DFT results

| crystal | symmetry | system | functional | adsorption energy of H by BEEF-vdW [eV] | adsorption energy of CO by BEEF-vdW [eV] | adsorption energy of H less that of CO by BEEF-vdW [eV] |
|---|---|---|---|---|---|---|
| cubic Cu₃SbTe₄ | P-43m | (111) facet, slab: large | BEEF-vdW, on RPBE's structures | 0.14 | -0.55 | 0.69 |